Computed values

formula	space group	case	theory	remark	result	measured
hexagonal RbVCl₃	P6₃/mmc	-	DFT-LDA	not the ground state; doubtful: it includes the strain energy of another functional's geometry	ΔH_f -1.77 eV per atom	-
orthorhombic ordered Ga₀.₂Al₀.₈As₀.₈Sb₀.₂	Imm2	-	r2SCAN meta-GGA	-	polycrystalline longitudinal sound velocity 5.541 km s⁻¹; transverse wave speed c_T in a polycrystalline solid 3.198 km s⁻¹; Debye temperature from elastic wave velocities 365.9 K	-
monoclinic CuZnGaSe₃	Cm	-	r2SCAN meta-GGA	-	a-axis lattice constant 13.15 angstrom; b 3.973 angstrom; cell parameter along the c axis 5.628 angstrom; density ρ 5.442 g/cm^3; avg. NN distance r_NN 2.403 angstrom; conventional-cell β 115.3 degrees	-
rhombohedral ordered CaTe₀.₂₅Se₀.₇₅	R-3m	-	HSE06 hybrid DFT	-	calculated minimum direct band gap 3.195 eV	-
Rb2CuAgZn2Se4	C2/m	-	HSE06 hybrid DFT	-	calculated minimum direct band gap 2.758 eV	-
monoclinic BeZn₄Se₂Te₃	Cm	pressure: 1 GPa	DFT (PBEsol)	-	calculated minimum direct band gap 1.227 eV	-
tetragonal ordered Hf₀.₅Zr₀.₅N	I4₁/amd	-	r2SCAN+rVV10	-	ΔH_f -2.00 eV per atom	-
WPd3	I4/mmm	at 5 GPa	DFT (PBEsol)	without LO-TO splitting	highest-frequency Γ mode without LO–TO splitting 239 cm-1	-
Ta2NbSe6H3	Cm	-	r2SCAN+D3(BJ)	-	hole eff. mass (directional harmonic avg.) 0.963 m0; maximum zone-centre vibrational frequency of the computational cell 1295 cm-1; energy of mixing ΔE_mix (reference states: TaSe₂H and NbSe₂H, both in space group R3m) -0.721 meV per atom	-
trigonal ordered In₀.₅Ga₀.₅P	P3m1	uniaxially strained by -0.75% along [1-100]	PBEsol on HSE06 bands with spin–orbit coupling	-	isotropic average of the electron mobility at room temperature 2264 cm²/(V s); electron mobility along the stress direction at room temperature 2475 cm²/(V s); μ_n (⊥ stress, avg., 300 K) 2159 cm²/(V s); one-third of the trace of the hole mobility tensor at room temperature 214.9 cm²/(V s); μ_p (∥ stress, 300 K) 392.1 cm²/(V s); 300 K mobility of holes averaged over directions perpendicular to the stress 126.3 cm²/(V s)	In0.5Ga0.5P (alloy, F-43m): electron mobility 3000 cm²/(V s) (2e+15 carriers per cm³, 300 K, undoped, n-type), hole mobility 40 cm²/(V s) (1e+18 carriers per cm³, 300 K, p-type, Zn-doped)
hexagonal CoNi₅	P-6m2	-	DFT (PBEsol)	without LO-TO splitting	highest-frequency Γ mode without LO–TO splitting 312 cm-1	-
trigonal ordered Sc₀.₅Al₀.₅N	P3m1	uniaxially strained by -2.25% along [11-20]	DFT (PBEsol)	-	mean atomic volume 12.2 Å^3/atom	-
orthorhombic Al₂NP	Pmn2₁	(001) plane strained biaxially by +1%	r2SCANh	-	calculated band gap 1.19 eV	-
Sr2PtZn	R3m	-	r2SCAN meta-GGA	-	density of states within about 0.2 eV of the Fermi energy 0.548 states/eV per atom; average band velocity magnitude at E_F 5.264 10⁵ m/s; direction-averaged Drude plasma frequency 3.808 eV; ħω_p,ab 3.885 eV; Drude ħω_p (c-axis component) 3.651 eV; ρ × λ (directional average) 20.73 10⁻¹⁶ Ω m²	-
rhombohedral Na₄ZnAs₂	R-3m	-	DFT (PBEsol)	-	mean atomic volume 26.6 Å^3/atom	-
L12 TiPd₃	Pm-3m	(111) plane strained biaxially by +1.5%	r2SCAN meta-GGA	-	lowest zone-center optical phonon frequency (negative if imaginary) 121.3 cm-1	-